Calculated properties

When Br solute at the Cu(111)∥bcc-Ta(110) CSL interface (ground-state site, 1 solute atom / 0.78 nm², 14:10 surface-cell match, in-plane rotation 10.2°, strain in Ta 3.1% and -2.7%) is calculated with DFT-r2SCAN (remark: an idealized interface, with no sites tried inside the Ta), the minimum Br-Cu distance from the solute is 2.45 Å, the minimum Br-Ta distance from the solute is 2.51 Å, the net atomic charge of the Br solute (Bader) is -0.66 e and the Br solute Voronoi volume is 15.0 Å³.